Calculations on the reaction cyclo[C(CH2O)CHCHCHCH]* + O* → cyclo[C(CHO)CHCHCHCH]* + OH* on Ir(100) with RPBE//rev-vdW-DF2 yield an activation barrier with respect to the separately adsorbed reactants of 1.23 eV.
Calculations on an O atom (bonded to 3 Ga at 1.81 to 2.00 Å) in indium gallium oxide (amorphous, 1 In per 5 Ga) (defect-free, quenched sample 7) with LAK on r²SCAN geometries (remark: such values missed their lab check; a learned potential made the glass) yield an electric quadrupole coupling constant C_Q of the O-17 nucleus of 4.78 MHz.
With DFT (r2SCAN), we obtain for an O atom (bonded to 2 In and 2 Zn; 3.45 Å from the defect) at interstitial H (charge +1; as a hydroxyl; nearest metals In at 2.7 Å, In at 2.8 Å, Zn at 2.8 Å, In at 2.9 Å and In at 3.1 Å) in indium zinc oxide (amorphous, 2 In per 1 Zn) (remark: such values missed their lab check; a learned potential made the glass) an electric quadrupole coupling constant C_Q of the O-17 nucleus of -1.08 MHz and a quadrupole asymmetry parameter η of 0.62.
With rev-vdW-DF2, we obtain for the reaction AlCl3F* → AlCl3* + F* on Al-terminated Al3Ta(110) precovered with 8.6 F per nm² (1.4 nm² cell) (remark: this method missed its lab check on clean surfaces' barriers; the surface itself rearranges; only an estimate, as no saddle converged; it binds differently on the clean surface) a ΔE_a,app (covered − clean), with gas-phase reference states of 2.05 eV.
With RPBE on r²SCAN geometries, we obtain for Os impurity in MoSi2 (I4/mmm) (rich limits set by the pure elements or spontaneous vacancies, ignoring other compounds) (remark: the same calculation in r2SCAN missed its lab check; may not be converged with the cell's size; this route is in doubt) an activation energy for Mo-vacancy-mediated diffusion at equilibrium under Mo-rich conditions, referenced to the most stable site of 9.21 eV and an equilibrium E_a for Mo-vacancy-assisted diffusion from the ground-state site, Si-rich of 7.83 eV.
With r²SCAN on HSE06 geometries, we obtain for C on O's site next to W on Hf's site in monoclinic HfO2 (P21/c) (charge -1, spin 1/2, on the O site with 4 Hf at a mean 2.20 Å, about C1 symmetry, nucleus: Hf with 6 O at 2.06 to 2.24 Å and 1 C at 2.29 Å, 3.53 Å from the atom with the most spin) (remark: hardly checked against measurements for such a metal; the isotropic part lacks core polarization) a Hf-177 isotropic HFCC of -8.30 MHz and a dipolar ¹⁷⁷Hf hyperfine coupling constant T (A∥ = a_iso + 2T) of -0.86 MHz.
Calculations on the removal of one surface atom as SrCl2(g) on initially clean SrO-terminated tetragonal SrTiO3(001) slab with 9.9 HCl per square nanometre adsorbed (1.21 nm² cell) with r²SCAN+rVV10 (remark: not checked against measurements; a rebuilt layer, which a real surface needn't reach; an upper bound) yield a removal energy at the easiest site found, with any ligands taken from the surface of 3.43 eV.
With DFT (r2SCAN), we obtain for Al on Zn's site next to Al on Zn's site in zinc-blende ZnS (F-43m) (in its lowest form at each charge) (remark: not checked against measurements) a relaxation volume ΔV_rel of the 0 charge state of 1.4 Å^3, a minimum dE_f/dε over defect orientations for biaxial tensile strain in the (001) plane, charge state 0 of -19 meV/%, a maximum dE_f/dε over defect orientations for biaxial tensile strain in the (001) plane, charge state 0 of 21 meV/%, a strain derivative of the defect formation energy for uniaxial stress along [110] (tensile strain positive), charge state 0, minimum over defect orientations of -10 meV/% and a highest slope of formation energy vs. tensile strain among defect orientations, uniaxial stress along [110], charge 0 of 25 meV/%.
Calculations on an In atom (bonded to 5 O and 1 H; to 6 O without the defect; 1.92 Å from the defect) at an O vacancy holding one H (charge -1; as H on metal; the missing O was bonded to 2 In and 2 Zn; nearest metals Zn at 1.9 Å, In at 2.2 Å, In at 2.3 Å, Zn at 2.3 Å and Zn at 3.0 Å) in amorphous mixed oxide of indium, gallium and zinc in the atomic proportions 3:1:1 with DFT (r2SCAN) (remark: such values missed their lab check, which had only other elements; a learned potential made the glass; it may ionize in a larger cell; metals trap two of the electrons, and in HSE06 such forms are almost never as stable as charge +1; the sign means little, as η is near 1) yield a ¹¹⁵In C_Q of 135 MHz and a quadrupole asymmetry parameter η of 1.
With DFT (PBEsol), we obtain for the band of the twist of NH2 bonded to two Mo (mixed with the wag of NH2 bonded to two Mo; the higher in wavenumber of 2 such; one mode per cell) at the reacting site after the step N2H4 → NH2* + NH2* (N2H4 dissociates at its N-N bond) on bare Mo(110) surface (1.1 nm² cell) (remark: not checked against measurements; the product may have lower forms) an IR intensity per cell with the field normal to the surface of 0.0 km/mol.
Calculations on the etch step Cl2(g) → Cl (on a further Si) + Cl (on a further Si), with the surface's Si-Si and Si-Si parted, and Si-H formed (the first reaction of Cl2 near the Si-Si back bond of (*Si)2SiCl2; once the site has reacted with 1 HCl) on H-terminated Si(111) with one H per top-layer Si atom (1.15 nm² cell) with RPBE//r²SCAN+rVV10 (remark: not checked against measurements) yield an E_ads before reaction (negative = bound) of 0.21 eV and an E(product) − E(separated reactants) of -0.25 eV.
With RPBE//rev-vdW-DF2, we obtain for the reaction Rh(hfac)(CO)2(g) + 3/8 Al(CH3)3(g) → Rh(s) + 3/8 Al(hfac)(CH3)2(g) + 1/2 Hhfac(g) + 3/8 CH2CF2(g) + 9/4 CO(g) (Hhfac: hexafluoroacetylacetone (enol), hfac: hexafluoroacetylacetonate) (remark: this method missed its lab check, putting depositions too far uphill) a reaction energy from total electronic energies of 1.11 eV, a reaction free energy at 200 °C with each gas at 1 bar of -0.51 eV, a reaction free energy at 300 °C with each gas at 1 bar of -0.82 eV and a reaction free energy at 400 °C with each gas at 1 bar of -1.12 eV.
With DFT (PBEsol), we obtain for the band of the Si-O stretch of OH bonded to Si (mixed with the bend of OH bonded to Si; motion of the slab's own bonds; the lower in wavenumber of 2 such; one mode per cell) at the reacting site after the step O-SiMe3* + AlMe3 → O-AlMe2* + SiMe4 (earlier: SiMe3(NMe2) binds at O-H and loses NMe2 as HNMe2) on SiO2(101) (α-cristobalite, 4.9 single silanols/nm²) (1.6 nm² cell) (remark: not checked against measurements; the product may have lower forms) an IR intensity per cell with the field normal to the surface of 2.9 km/mol.
With r²SCAN molecular dynamics, we obtain for the recoil ejection of S from the surface of (110) surface of copper, initially bare, with 2.8 sulfur atoms added per square nanometer (kick along the outward normal to the S atom, which has 5 S-Cu bonds to the surface and is outermost, 0.72 nm² cell at 0 K, one trajectory after a recoil of 5.594 eV) a restoring force on the sulfur atom at t = 9.22 fs of 2.37 eV/Å, a restoring force on the sulfur atom at t = 19.88 fs of 3.09 eV/Å, a restoring force on the sulfur atom at t = 33.39 fs of 2.72 eV/Å, a restoring force on the sulfur atom at t = 48.54 fs of 1.35 eV/Å, a restoring force on the sulfur atom at t = 72.48 fs of 0.79 eV/Å and a restoring force on the sulfur atom at t = 106.46 fs of 0.25 eV/Å.
Calculations on gaseous SiOCl(OH) (name: chloro(hydroxo)oxosilicon) with binary-encounter-Bethe (BEB) theory on Hartree-Fock orbitals with an ωB97M-V threshold (remark: this method missed its lab check) yield a peak electron-impact TICS of 8.51 Å².
Calculations on the gas-phase abstraction Zn(C2H5)2 + NH2 → Zn(CH3CH)(C2H5) + NH3 with transition-state theory with Eckart tunneling on PBE0-D3(BJ)//ωB97X-D3(BJ) yield a log10 k_HPL at 100 °C (k in cm³/molecule/s) of -13.3, a log10 k_HPL at 200 °C (k in cm³/molecule/s) of -13.2, a log10 k_HPL at 300 °C (k in cm³/molecule/s) of -13.1 and a log10 k_HPL at 400 °C (k in cm³/molecule/s) of -12.9.
Calculations on the In primary knock-on atom (PKA) in ordered In0.5Ga0.5As (CuAu-ordered zinc blende structure, bonded to 4 As, 144-atom cell at 0 K, kicked along [1 0.68 -0.52], 62° from pointing at a bonded neighbour, on a line that passes 1.3 Å from the As atom 4.7 Å ahead, one trajectory after a recoil of 10.9 eV) with r²SCAN molecular dynamics yield a potential energy relative to the perfect crystal at 7.84 fs of 0.36 eV, a potential energy relative to the perfect crystal at 10.51 fs of 0.58 eV, a potential energy relative to the perfect crystal at 15.95 fs of 1.08 eV, a potential energy relative to the perfect crystal at 24.42 fs of 1.78 eV, a potential energy relative to the perfect crystal at 33.28 fs of 2.36 eV and a potential energy relative to the perfect crystal at 49.07 fs of 3.53 eV.
Calculations on the band of the O-H stretch of hydrogen-bonded OH bonded to Ga (one mode per cell) at the reacting site before the step O-ZrCl3* + H2O → O-ZrCl2(OH)* + HCl (earlier: ZrCl4 binds at O-H and loses Cl as HCl) on a-InGaZnO4 (6.9 OH/nm²) (1.2 nm² cell) with rev-vdW-DF2 (remark: such values missed their lab check in r2SCAN+rVV10; one small patch, and a learned potential made the glass; other bonds also changed, which the equation doesn't show) yield a ν̃_harm of 3506 cm^-1.
With r²SCAN+rVV10//rev-vdW-DF2, we obtain for CH2C(C)NCCHN(ads) → CHC(C)NCCHN(ads) + H(ads) on CoSi2(110) with mixed Co/Si termination (remark: not checked against measurements) a ΔE_r (each adsorbed species calculated separately) of 0.18 eV.
With rev-vdW-DF2, we obtain for Pt(cyclo[CCHCHCHCH]) on the Pt(111) surface (remark: this method missed its lab check; an adsorbate's ring lies on the surface, and has nearly left its metal) a formation energy with Pt(s), CH4(g) and H2(g) as reference states of 5.68 eV.
Calculations on an ordered monolayer of the carboxylic acid C11H5F17O2 (R-COOH → RCOO* + ½ H2, R = 1H,1H,2H,2H-perfluorodecyl) on pristine Al(111) (2.42 molecules per nm², 1 per cell) with rev-vdW-DF2 (remark: this kind of calculation missed its lab check) yield a SAM thickness (uncoated surface's top atom to molecules' top atom, H atoms excluded) of 12.1 angstrom.
Calculations on the reaction O-H* + Ti(NMe2)4 → O-Ti(NMe2)3* + HNMe2 (first ligand exchange) on hydroxylated monoclinic ZrO2(-111), with 2.3 terminal OH, 2.3 bridging OH and 2.3 H2O per nm² (1.33 nm² cell) with ωB97M-V//r²SCAN+rVV10 (remark: not checked against measurements) yield an E_ads before reaction (negative = bound) of -1.00 eV, an E(separated products) − E(separated reactants) of -1.34 eV, an overall reaction energy at the best site found, separated reactants to separated products of -2.36 eV, a reaction energy excluding product desorption (separated reactants to adsorbed products) of -1.46 eV and a desorption energy of the gaseous product of 0.12 eV.
Calculations on RuAl (CsCl prototype), Σ3 (111)[1-10] symmetric tilt grain boundary, Ta on Al site (one solute atom per 0.62 nm²) with DFT (r2SCAN) (remark: not checked against measurements; the fracture surfaces are metastable) yield a Rice-Wang change in work of separation per solute atom, solute at its most stable site on either fracture surface (negative if embrittling) of -0.54 eV, a change in work of separation per unit area (solute at its most stable site on either fracture surface) of -0.14 J/m2 and a FS segregation energy of the solute from a substitutional site in bulk RuAl, minimum-energy site on either fracture surface (negative = bound) of 0.09 eV.
With r²SCAN+rVV10//rev-vdW-DF2, we obtain for Cu(P(CH3)3)Cp adsorbed on Al-terminated θ-CuAl2(001) precovered with 16.4 H per nm² (1.83 nm² cell) (remark: the same calculation in rev-vdW-DF2 missed its lab check on clean surfaces; may include a further rebuilding of the surface) a formation energy (against Cu(P(CH3)3)Cp(g)) of -1.12 eV and a change in E_ads with respect to the pristine surface (positive = less strongly bound) of 0.66 eV.
With rev-vdW-DF2//r²SCAN+rVV10, we obtain for the reaction N(surface) + 3/2 Br2(g) → 3 Br(surface) + 1/2 N2(g) on originally adsorbate-free β-Si3N4(10-10) with 1.5 × 10¹⁴ N atoms/cm² each replaced by 3 Br (1.32 nm² cell) (remark: not checked against measurements; a rebuilt layer, which a real surface needn't reach) a ΔE_r averaged over coverage from 0 to this value of -5.72 eV.
Calculations on Nb replacing Pb (NbPb) in rocksalt PbSe with r²SCAN+rVV10 yield a Q_Bader(Nb), q = +3 of 1.81 e and a Q_Bader(Nb), q = +2 of 1.68 e.
With r²SCAN on HSE06 geometries, we obtain for interstitial Cr in diamond-cubic Ge (Fd-3m) (at the measured lattice, charge +1, spin 5/2, about Td symmetry, nucleus: Ge with 4 Ge at 2.43 to 2.51 Å and 1 Cr at 2.58 Å, 2.58 Å from the atom with the most spin, mean of 4 alike) (remark: the isotropic part lacks core polarization) a ⁷³Ge isotropic HF parameter a of 2.46 MHz and a b(⁷³Ge) (hyperfine tensor with A∥ = a + 2b) of 0.38 MHz.
Calculations on an O atom (bonded to 2 Si at 1.61 to 1.65 Å with an angle of 138°; 3.3 Å from the defect's centre; 0.4 Å into the amorphous SiO2 from the interface) at a Si dangling bond (backed by three Si, a centre of the Pb family) (charge 0; spin moment 1 μB; 1.0 Å into the Si0.75Ge0.25 from the interface) in a stack of SiO2/strained-Si0.75Ge0.25(110) (in-plane lattice constant of Si) with PBEsol ΔSCF on HSE06 geometries (remark: atoms' shifts narrowly missed their lab check; one small model of the interface; the mean of any spin-split line) yield an E_B(O 1s, with defect) − E_B(O 1s, same atom without defect) of -0.03 eV.
Calculations on K on Nb's site in ferroelectric LiNbO3 (R3c) with DFT (r2SCAN) yield a Q_Bader(K), q = +4 of 0.87 e, a Q_Bader(K), q = +2 of 0.87 e, a Q_Bader(K), q = 0 of 0.84 e, a Q_Bader(K), q = -2 of 0.82 e and a Q_Bader(K), q = -4 of 0.80 e.
With DFT (PBEsol), we obtain for randomly placed interstitial N atoms in IrAl (Pm-3m) (6.1 per 100 lattice sites, begun on the site that a learned potential chose) (remark: the interstitials may not be on their most stable site; many interstitials left their starting site) a root-mean-square displacement of atoms from their ideal lattice positions of 0.19 angstrom, a max. principal strain vs. ideal crystal of equal volume, any cell, ±2 % points of 1.4 %, a mean number of aluminum neighbours around an interstitial of 2.6 and a mean number of iridium neighbours around an interstitial of 2.1.
Calculations on Ca on Ga's site next to Cl on O's site in beta-Ga2O3 (C2/m) (charge +1, spin 1/2, on the O site with 3 Ga at a mean 1.91 Å and the Ga site with 6 O at a mean 2.00 Å, about C1 symmetry, nucleus: Ga with 6 O at 1.92 to 2.07 Å, 2.07 Å from the atom with the most spin) with r²SCAN on HSE06 geometries yield a nuclear quadrupole coupling constant (NQCC) of gallium-69 of 12.9 MHz and a Voronoi spin population of the atom of -0.006 electrons.
With DFT (r2SCAN), we obtain for crystalline InGaZnO4 (R3m) at a substitutional As doping level of 1.4×10²¹/cm³ (Zn-site fraction 11.1%) (crystal with Ga and Zn in separate layers, periodic array of neutral dopants, at the undoped r2SCAN lattice, a competing form, site symmetry m) (remark: not checked against measurements) a relative energy with respect to the preferred configuration with site symmetry 1 of 0.25 eV, a mean nearest-neighbour distance of arsenic of 2.024 angstrom, a minimum nearest-neighbor bond length d_min of As of 1.856 angstrom, a maximum nearest-neighbour distance of As of 2.163 angstrom and an As off-center displacement of 0.15 angstrom.